Calculated properties

compound, space group, case, functional, remark, result
rhodium tin antimonide (Rh₆SnSb), Fm3̄m, -, LDA, -, mean density of states in a window of roughly ±0.2 eV centred on EF 0.965 states/eV per atom
Ti-Co-Zn compound TiCo₃Zn₂, P4/mmm, -, GGA-PBEsol, -, mean density of states in a window of roughly ±0.2 eV centred on EF 0.627 states/eV per atom; shear modulus (VRH average) 87.31 GPa; Hill Young's modulus EH 227.5 GPa; elastic constant C11 268.7 GPa; elastic constant C12 167.4 GPa; elastic constant C13 145.5 GPa
molybdenum iridium silicide (Mo₂IrSi₃), P4/mmm, -, PBEsol+SOC, -, mean density of states in a window of roughly ±0.2 eV centred on EF 0.624 states/eV per atom
barium oxide (BaO₂), I4₁/amd, -, HSE, "doubtful: the run may have ended in a false, metastable or unconverged electronic or spin state", mean density of states in a window of roughly ±0.2 eV centred on EF 1.006 states/eV per atom
Mg-Y compound Mg₅Y, P4/mmm, -, optB88-vdW, -, mean density of states in a window of roughly ±0.2 eV centred on EF 0.615 states/eV per atom
CaLaPd2As2, P-3m1, -, GGA-PBEsol, -, mean density of states in a window of roughly ±0.2 eV centred on EF 0.313 states/eV per atom; shear modulus (VRH average) 36.90 GPa; Hill Young's modulus EH 96.87 GPa; elastic constant C11 180.0 GPa; elastic constant C12 105.7 GPa; elastic constant C13 43.55 GPa
SrGa3Si, I4mm, -, HISS, doubtful, mean density of states in a window of roughly ±0.2 eV centred on EF 0.175 states/eV per atom
Co-Pt-Ni compound Co₃PtNi₂, P3m1, -, GGA-PBEsol, -, mean density of states in a window of roughly ±0.2 eV centred on EF 1.075 states/eV per atom; spin polarization near the Fermi level -69.72 %; shear modulus (VRH average) 119.1 GPa; Hill Young's modulus EH 306.4 GPa; elastic constant C11 441.6 GPa; elastic constant C12 162.8 GPa
Mg-Zr-Cd compound MgZrCd, P4/nmm, -, r²SCAN, -, "mean density of states in a window of roughly ±0.2 eV centred on EF 0.554 states/eV per atom; direction-averaged ωp 4.289 eV; intraband plasma energy for polarisation parallel to the basal plane 4.820 eV; free-carrier plasma energy in the c direction 2.951 eV; orientation-averaged ρλ product 15.65 10⁻¹⁶ Ω m²; bulk resistivity × MFP, basal plane 12.66 10⁻¹⁶ Ω m²"
AsIPb₂, R3m, lattice fixed to that of Ca₂AsI, vdW-DF3-opt1, -, mean density of states in a window of roughly ±0.2 eV centred on EF 0.053 states/eV per atom
yttrium hafnium phosphide (Y₂HfP₃), P3̄m1, -, r2SCAN+SOC, -, mean density of states in a window of roughly ±0.2 eV centred on EF 0.243 states/eV per atom
CdZnSn, P63mc, on the lattice of MgZnSn, LDA, -, mean density of states in a window of roughly ±0.2 eV centred on EF 0.328 states/eV per atom